Computed values

## LaIrSn5 (P4/mmm)
r2SCAN meta-GGA results
calculated SOC-corrected band gap: 0.00 eV

## CuNiPt (Imm2)
r2SCAN meta-GGA results
logarithmic volume derivative of the magnetic moment: 1.60
bulk modulus B: 193 GPa

## Y2Ag4Zn3 (Fmmm)
r2SCAN meta-GGA results
enthalpy of formation: -0.33 eV/atom

## Bi2NiRhO6 (P21/c)
HSE06 hybrid DFT results
calculated band gap: 0.38 eV

## Ca2Fe6P5 (I4/mmm)
r2SCAN meta-GGA results
mean Bader atomic volume of calcium: 13.5 Å3
mean Bader atomic volume of iron: 11.4 Å3
mean Bader atomic volume of phosphorus: 20.8 Å3

## Rh2VSi (Cmcm)
r2SCAN meta-GGA results
remark: metallic, and in good metals electrons carry most of the heat
ratio of bulk to shear moduli (K/G): 2.14
v$_{l}$: 6.42 km/s
S-wave velocity V$_{S}$: 3.45 km/s
average speed of sound: 3.85 km/s
T$_{D}$: 482 K
minimum lattice thermal conductivity κ$_{min}$: 1.3 W/m-K

## Ca$_{5}$Mg$_{6}$Sc (Immm)
r2SCAN meta-GGA results
DOS at E$_{F}$: 0.77 per eV per atom

## NaAgPtF6 (P-31c)
r2SCAN meta-GGA results
splitting of the top two valence bands: 0.00 eV